DFT results

compound  symmetry  theory  remark  highest zone-center phonon [cm⁻¹]
Pd2Pt3Fe4  No. 12  SevenNet-0 (machine-learned potential)  without LO-TO splitting  201
RuPd3Pt2Si3  Amm2  PBEsol  without LO-TO splitting  396
MnVCaP2  No. 119  r²SCAN  doubtful; without LO-TO splitting  359
Sc2ZrAs3  I4/mmm  PET-OMat-S (machine-learned potential)  without LO-TO splitting  245